First-principles data

formula, case, theory, remark, result
"BCl3 adsorbed on bare TiN(111), ending in Ti", "coverage 1.08 per nm², intact", vdW-DF2, "at best metastable, as a reacted form is lower in r2SCAN+rVV10", shortest bond from adsorbate Cl to surface Ti 2.56 Å
SiMe3Cl adsorbed on bare Ti(0001), "coverage 0.84 per nm², intact", vdW-DF2, "at best metastable, as a reacted form is lower in r2SCAN+rVV10", shortest bond from adsorbate Cl to surface Ti 2.77 Å
"SiCl₄/chlorinated rutile-TiO₂(110) (Cl_t 2.6 nm⁻², Cl_br 2.6 nm⁻²)", "intact molecule, surface coverage 0.87 nm^-2", r²SCAN+rVV10, -, shortest bond from adsorbate Cl to surface Ti 3.10 Å; largest change in Si-Cl bond length on adsorption 0.036 Å
AlCl3 adsorbed on bare C54-TiSi2(001), "coverage 0.64 per nm², intact", optB88-vdW, "the thin slab distorts; the surface is metastable, as it has a lower form; at best metastable, as a reacted form is lower in r2SCAN+rVV10; a bond of the surface opens", shortest bond from adsorbate Cl to surface Ti 2.48 Å
"SiCl₃/TiSi(210) (Si termination, lattice parameters b < c < a)", -, rev-vdW-DF2, -, shortest bond from adsorbate Cl to surface Ti 2.53 Å; shortest bond from adsorbate Si to surface Ti 2.49 Å; longest Cl-Si bond length within the adsorbate 2.28 Å